Q: What does HSE06 give for the O-site N dopant in low-density a-InGaZnO4 (5.53 g/cc) (site: O, original coordination: 4 In (2.13, 2.16, 2.22, 2.34 Å)) (remark: a learned potential made the glass; not checked against measurements, and a related check on crystals missed; one site in one model)?
A: The reaction energy of filling the O vacancy (negative if favourable) (from ½N2, charge 0 when empty and -1 when filled, Fermi level at the conduction band minimum) is 0.39 eV and the reaction energy of filling the O vacancy (negative if favourable) (from ½N2, charge +2 when empty and -1 when filled, Fermi level at the conduction band minimum) is -0.85 eV.

Task: estimate the r²SCAN+rVV10 result for free-standing monolayer 1H-WS2 with two neighbouring empty S columns (periodic sheet model, 77 atoms per supercell).
Answer: highest filled level relative to the vacuum -5.85 eV and lowest empty level relative to the vacuum -5.03 eV

Task: estimate the r²SCAN result for silver hopping between interstitial positions in Zr (P6_3/mmc).
Answer: magnetic moment of Ag (in the lowest state) 0.0 μB, relaxation volume (in the lowest state) 20.4 Å³ and shortest Ag-Zr distance (in the lowest state) 2.56 Å

Q: What does r²SCAN-D4//ωB97X-D3(BJ) give for dissociative ionization of gaseous GeH3(NH2) to GeH3⁺ + NH2 + 2e⁻ by electron impact (remark: not checked against measurements)?
A: The thermochemical threshold energy at 0 K is 11.46 eV.

Task: estimate the r²SCAN+rVV10 result for the etch step (*Ge)(*GeH)(*Si)Si(OH) + H2O(g) → (*Ge)(*GeH)Si(OH)2 + *SiH (H2O breaking the Si-Si back bond) on dimer-reconstructed (100) face of Si0.5Ge0.5 with OH bound to each dimer's silicon atom and H to its germanium partner, alternating sides along the row (silicon atom with starting bonds of 1.66 Å to oxygen, 2.36 Å to silicon and 2.40 and 2.47 Å to germanium, losing the 2.36 Å bond, 1.22 nm² simulation cell) (remark: one random arrangement of the alloy).
Answer: zero-point correction to the activation barrier (from the adsorbed state) -0.06 eV, zero-point correction to the transition-state energy (relative to the separated reactants) 0.06 eV, zero-point correction to the adsorption energy before reaction 0.12 eV and zero-point correction to the reaction energy (from the separated reactants to the product) 0.04 eV

Q: What does RPBE//r²SCAN+rVV10 give for the etch step (*N)SiF3 + H2(g) → *NH + SiHF3(g) (H2 breaking the last Si-N back bond; once the site has reacted with 2 HF; the site also has a dative bond) on β-Si3N4(0001) with 6.0 × 10¹⁴ NH2/cm² and 6.0 × 10¹⁴ NH/cm² (simulation cell of 1.50 nm²) (remark: not checked against measurements; the reference surface relaxed to a lower form)?
A: The adsorption energy before reaction (negative if bound) is 0.03 eV, the reaction energy (from the separated reactants to the separated products) is 0.05 eV, the reaction energy (from the separated reactants to the adsorbed products, before desorption) is 0.11 eV and the desorption energy of the gaseous product is -0.06 eV.

Q: What does r²SCAN+rVV10 give for tetragonal (P42/nmc) Hf0.5Zr0.5O2 with Lu on 12.5% of the cation sites and Ta on 12.5% of the cation sites (stress-free, one quasi-random Hf12Zr12Lu4Ta4O64 cell)?
A: The mean Bader charge of Lu is 2.24 e, the mean Bader charge of Hf is 2.74 e, the mean Bader charge of Zr is 2.70 e, the mean Bader charge of Ta is 3.00 e and the mean Bader charge of O is -1.35 e.

Q: What does r²SCAN+rVV10 give for SiI4 on mono-H-terminated Si(100)-(2×1), both dimer atoms carrying one H each (coverage 0.85 × 10¹⁴ cm⁻², molecular state)?
A: The deformation energy of the surface is 0.00 eV, the deformation energy of the adsorbate is 0.00 eV, the interaction energy of the deformed adsorbate and surface is -0.45 eV, the nonlocal dispersion term of the adsorption energy is -0.37 eV, the zero-point energy change on adsorption is 0.01 eV and the highest harmonic wavenumber of the adsorbate is 405 cm-1.